Computed values

Be1 Hg1 Mg2 Te6 Zn2 (C2) | DFT (LDA) (remark: doubtful: it includes the strain energy of another functional's geometry) | mixing energy relative to MgHgZnTe3 and MgBeZnTe3 in the Imm2 structure: -7.460 meV per atom